Computed values

Compound & Symmetry & System & Functional & Remark & Result \\
\hline
hydroxylated α-Al2O3(1-102), with 4.1 terminal OH and 4.1 bridging OH per nm² & - & recoil ejection of Al(OH) from the surface, outward momentum normal to the surface imparted to the entire Al(OH) moiety, attached via 5 Al–O bonds with its Al lying 2.26 Å beneath the topmost atom, 1.22 nm² simulation cell, 0 K & RPBE on r2SCAN geometries & not checked against measurements & frozen-geometry removal energy E_rem of neutral Al(OH) 10.49 eV \\
reactant-side complex in the gas-phase protolytic ligand exchange HfI4 + CH3C(O)OH → Hf(CH3C(O)O)I3 + HI & - & total electron spin 0 & PBE0-D3(BJ)//ωB97X-D3(BJ) & not checked against measurements & enthalpy at 298 K with respect to the infinitely separated reactants -80.9 kJ mol⁻¹ \\
low-cristobalite SiO2(101) (single-silanol coverage: 4.9 nm⁻²) & - & band of the bend of OH bonded to Si (mixed with the Si-O stretch of OH bonded to Si; motion of the slab's own bonds; 5 modes per cell) at the reacting site after the step O-SiMe3* + Al2Me6 → O-Al2Me5* + SiMe4 (earlier: SiMe3(NMe2) binds at O-H and loses NMe2 as HNMe2), 1.6 nm² supercell & GGA-PBEsol & not checked against measurements; the product may have lower forms & IR intensity per cell with the field normal to the surface 260 km/mol \\
wurtzite ZnO & P63mc & As on O's site, neutral, 1 unpaired electron & PBEsol (partly with r2SCAN force constants) + T-matrix & not checked against measurements; leaves out scattering by the defect's spin or reorientation; sensitive to a small gap between the defect's levels & lowest frequency of resonant phonon scattering, identified from phase shifts, sharp or broad 1.7 THz \\
Mn_Ni substitution at the CSL Σ7 (321)[-111] symmetric tilt boundary in NiAl (CsCl structure) & - & solute on the Ni site 1.2 Å away from the interface plane, boundary area of 0.92 nm² per solute atom & r2SCAN meta-GGA & not checked against measurements & ΔE_seg from a substitutional site in bulk NiAl (negative = attractive) -0.41 eV \\
cubic CoSi2 & Fm-3m & freestanding 1.13-nm-thick (110)-oriented thin film, 6-atomic-layer slab, ordered N adsorption on the top side at a coverage of 5 × 10¹⁴ atoms/cm² & PBEsol on rescaled r2SCAN geometries & this method missed its lab check on elements' work functions & work function Φ averaged over both faces 5.24 eV \\
amorphous In-Ga-Zn oxide (In:Ga:Zn = 1:4:1) & - & O atom (bonded to 3 Ga; 3.99 Å from the defect) at an O vacancy (charge +2; the missing O was bonded to 1 In, 1 Ga and 1 Zn; nearest metals Zn at 2.2 Å, In at 2.4 Å, Ga at 2.7 Å, Ga at 3.2 Å and Ga at 3.8 Å) & LAK on r2SCAN geometries & such values missed their lab check; a learned potential made the glass & oxygen-17 quadrupolar coupling C_Q 4.54 MHz \\
α-In2Se3-structured Ga2S3 bilayer, back to back with the fourfold sides outermost, AbBcA BaCcB → AbBcA CbAaC sliding & - & stacking order: bottom → top, anions: uppercase & rev-vdW-DF2 & not checked against measurements & maximum lateral force per unit area during interlayer sliding 333 MPa \\